Simulation summary

| Compound | Symmetry | System | Method | Remark | Result |
|---|---|---|---|---|---|
| cubic Pd | No. 225 | diffusion of interstitial phosphorus | PBEsol + harmonic transition-state theory on rescaled r²SCAN geometries and vibrations | not checked against measurements; run without spin, though r2SCAN would give the crystal moments | log10 of the diffusivity in m²/s (100 °C) -26.0; log10 of the diffusivity in m²/s (400 °C) -16.9; log10 of the diffusivity in m²/s (800 °C) -12.7; activation energy of diffusion (Arrhenius slope at 400 °C) 1.51 eV; log10 of the diffusion prefactor D0 in m²/s (400 °C) -5.6 |
| orthorhombic TiSi | No. 62 | diffusion of interstitial phosphorus, in the slowest direction, along [001] | r²SCAN + harmonic transition-state theory | not checked against measurements; most of the impurity would be trapped at vacancies, so a measured diffusivity would be lower | log10 of the diffusivity in m²/s (100 °C) -36.0; log10 of the diffusivity in m²/s (400 °C) -22.7; log10 of the diffusivity in m²/s (800 °C) -16.6; activation energy of diffusion (Arrhenius slope at 400 °C) 2.20 eV; log10 of the diffusion prefactor D0 in m²/s (400 °C) -6.2 |
| tetragonal Ti<sub>2</sub>N | No. 136 | diffusion of interstitial chlorine, at rest Cl takes a site of N and pushes that atom out, in the slowest direction, within the (001) plane | r²SCAN+rVV10 + harmonic transition-state theory on rescaled r²SCAN geometries and vibrations | not checked against measurements; the lowest interstitial has a host atom off its site, which may take a high barrier to reach; in the undisturbed crystal it would dissolve less, bind to vacancies more strongly and perhaps move faster; one saddle of the network is mostly a move of host atoms, with an assumed prefactor; reaching this path from the most stable site may cost more | log10 of the diffusivity in m²/s (100 °C) -45.1; log10 of the diffusivity in m²/s (400 °C) -28.2; log10 of the diffusivity in m²/s (800 °C) -20.2; activation energy of diffusion (Arrhenius slope at 400 °C) 2.82 eV; log10 of the diffusion prefactor D0 in m²/s (400 °C) -7.1 |
| added hydrogen atom in amorphous Ru<sub>37</sub>Ta<sub>37</sub>N<sub>26</sub> | - | mean over cells, no tunneling | r²SCAN + harmonic transition-state theory | not checked against measurements; for H in metallic glasses such barriers are mostly above the measured ones; a learned potential made the glass; may be off by several orders of magnitude | log10 of the diffusivity in m²/s (25 °C) -20.4; log10 of the diffusivity in m²/s (100 °C) -17.6; log10 of the diffusivity in m²/s (400 °C) -12.7 |
| hexagonal Ta<sub>2</sub>AlC | No. 194 | diffusion of interstitial nitrogen, in the fastest direction, within the (001) plane | r²SCAN+rVV10 + harmonic transition-state theory on rescaled r²SCAN geometries and vibrations | not checked against measurements; one saddle of the network is mostly a move of host atoms, with an assumed prefactor | log10 of the diffusivity in m²/s (100 °C) -43.5; log10 of the diffusivity in m²/s (400 °C) -26.7; log10 of the diffusivity in m²/s (800 °C) -18.9; activation energy of diffusion (Arrhenius slope at 400 °C) 2.79 eV; log10 of the diffusion prefactor D0 in m²/s (400 °C) -5.8 |
| hexagonal Zr | No. 194 | diffusion of interstitial carbon, in the fastest direction, within the (001) plane | r²SCAN + harmonic transition-state theory | this method missed its lab check on diffusivities | log10 of the diffusivity in m²/s (100 °C) -36.4; log10 of the diffusivity in m²/s (400 °C) -22.8; log10 of the diffusivity in m²/s (800 °C) -16.5; activation energy of diffusion (Arrhenius slope at 400 °C) 2.26 eV; log10 of the diffusion prefactor D0 in m²/s (400 °C) -5.9 |
| cubic CoSi<sub>2</sub> | No. 225 | diffusion of interstitial hydrogen, no tunneling | r²SCAN+rVV10 + harmonic transition-state theory on rescaled r²SCAN geometries and vibrations | not checked against measurements | log10 of the diffusivity in m²/s (100 °C) -9.2; log10 of the diffusivity in m²/s (400 °C) -8.2; log10 of the diffusivity in m²/s (800 °C) -7.8; activation energy of diffusion (Arrhenius slope at 400 °C) 0.16 eV; log10 of the diffusion prefactor D0 in m²/s (400 °C) -7.0 |
| hexagonal HfB<sub>2</sub> | No. 191 | diffusion of interstitial nitrogen, in the fastest direction, within the (001) plane | RPBE + harmonic transition-state theory on rescaled r²SCAN geometries and vibrations | not checked against measurements; a lower path may have been missed | log10 of the diffusivity in m²/s (100 °C) -22.6; log10 of the diffusivity in m²/s (400 °C) -15.7; log10 of the diffusivity in m²/s (800 °C) -12.5; activation energy of diffusion (Arrhenius slope at 400 °C) 1.15 eV; log10 of the diffusion prefactor D0 in m²/s (400 °C) -7.2 |
| Pt | Fm-3m | Ar migration by the interstitial mechanism, at rest Ar takes a site of Pt and pushes that atom out | RPBE + harmonic transition-state theory on rescaled r²SCAN geometries and vibrations | not checked against measurements; run without spin, though r2SCAN would give the crystal moments; the small cell strains the interstitial, raising its energy; the small cell strains the saddle, raising its energy; the barrier differs much at the rougher settings that chose the path; most of the impurity would be trapped at vacancies, so a measured diffusivity would be lower; reaching this path from the most stable site may cost more | log10 of the diffusivity in m²/s (100 °C) -19.8; log10 of the diffusivity in m²/s (400 °C) -14.3; log10 of the diffusivity in m²/s (800 °C) -11.7; activation energy of diffusion (Arrhenius slope at 400 °C) 0.93 eV; log10 of the diffusion prefactor D0 in m²/s (400 °C) -7.3 |
| cubic WN | No. 221 | diffusion of interstitial oxygen, at rest O takes a site of N and pushes that atom out | RPBE + harmonic transition-state theory on rescaled r²SCAN geometries and vibrations | not checked against measurements; the lowest interstitial has a host atom off its site, which may take a high barrier to reach; in the undisturbed crystal it would dissolve less, bind to vacancies much more strongly and perhaps move faster; the barrier for three-dimensional diffusion is at rougher settings; one hop wasn't confirmed by a DFT saddle, so a barrier may be higher; a lower path may have been missed; reaching this path from the most stable site may cost more | log10 of the diffusivity in m²/s (100 °C) -78.8; log10 of the diffusivity in m²/s (400 °C) -46.7; log10 of the diffusivity in m²/s (800 °C) -31.9; activation energy of diffusion (Arrhenius slope at 400 °C) 5.33 eV; log10 of the diffusion prefactor D0 in m²/s (400 °C) -6.8 |
| added boron atom in amorphous Al<sub>60</sub>Ti<sub>40</sub> | - | mean over cells, no tunneling | r²SCAN + harmonic transition-state theory | not checked against measurements; a site's energy may be too low, if the glass itself settled; a most stable site has a host atom moved to another place, and a lower one may have been missed; a learned potential made the glass; may be off by several orders of magnitude | log10 of the diffusivity in m²/s (25 °C) -41.5; log10 of the diffusivity in m²/s (100 °C) -34.4; log10 of the diffusivity in m²/s (400 °C) -22.0 |
| tetragonal Ru<sub>2</sub>Al<sub>3</sub> | No. 139 | diffusion of interstitial boron, in the fastest direction, within the (001) plane | RPBE + harmonic transition-state theory on rescaled r²SCAN geometries and vibrations | not checked against measurements | log10 of the diffusivity in m²/s (100 °C) -28.9; log10 of the diffusivity in m²/s (400 °C) -18.8; log10 of the diffusivity in m²/s (800 °C) -14.1; activation energy of diffusion (Arrhenius slope at 400 °C) 1.69 eV; log10 of the diffusion prefactor D0 in m²/s (400 °C) -6.1 |
| cubic TiC | No. 225 | diffusion of interstitial sulfur, at rest S takes a site of C and pushes that atom out | RPBE + harmonic transition-state theory on rescaled r²SCAN geometries and vibrations | not checked against measurements; the lowest interstitial has a host atom off its site, which may take a high barrier to reach; in the undisturbed crystal it would dissolve less, bind to vacancies much more strongly and perhaps move faster; a lower path may have been missed; most of the impurity would be trapped at vacancies, so a measured diffusivity would be lower; reaching this path from the most stable site may cost more | log10 of the diffusivity in m²/s (100 °C) -80.1; log10 of the diffusivity in m²/s (400 °C) -47.8; log10 of the diffusivity in m²/s (800 °C) -32.8; activation energy of diffusion (Arrhenius slope at 400 °C) 5.38 eV; log10 of the diffusion prefactor D0 in m²/s (400 °C) -7.5 |
| added helium atom in amorphous Ti<sub>37</sub>Al<sub>27</sub>C<sub>36</sub> | - | mean over cells, no tunneling | PBEsol + harmonic transition-state theory on rescaled r²SCAN geometries and vibrations | not checked against measurements; a site's energy may be too low, if the glass itself settled; a cell of the glass isn't fully settled; the settled glass's own saddles weren't calculated, which makes the barrier unsure; a most stable site has a host atom moved to another place, and a lower one may have been missed; for H in metallic glasses such barriers are mostly above the measured ones; a learned potential made the glass; may be off by several orders of magnitude | log10 of the diffusivity in m²/s (25 °C) -28.5; log10 of the diffusivity in m²/s (100 °C) -24.1; log10 of the diffusivity in m²/s (400 °C) -16.2 |